Calculated properties

Calculations on interstitial vanadium diffusion in TiN in Fm-3m with optB86b-vdW on r2SCAN geometries (remark: not checked against measurements) yield a barrier to long-range 3D migration of 0.31 eV and a highest saddle-point energy along the V diffusion path relative to bulk V of 8.09 eV.